Ge, substitutional Bi atom next to a substitutional S atom (Bi_Ge–S_Ge), at the measured lattice, charge 0, spin 1/2, about Cs symmetry, nucleus: Ge with 4 Ge at 2.44 to 2.45 Å, 2.44 Å from the atom with the most spin, mean of 2 alike; HSE06 (remark: this charge is never the stable one; sensitive to the k-mesh; the isotropic part lacks core polarization); isotropic ⁷³Ge hyperfine constant -21.0 MHz; uniaxial part (A∥ − A_iso)/2 of the Ge-73 hyperfine tensor -2.52 MHz
α-quartz GeO2 (space group No. 152), Al dopant on a Ge site next to a N dopant on an O site (Al_Ge–N_O), charge +1, spin 1/2, about C1 symmetry, nucleus: Ge with 4 O at 1.72 to 1.88 Å, 2.92 Å from the atom with the most spin; DD-PBE0 on HSE06 geometries (remark: the isotropic part lacks core polarization); isotropic ⁷³Ge hyperfine constant 4.90 MHz; uniaxial part (A∥ − A_iso)/2 of the Ge-73 hyperfine tensor -0.24 MHz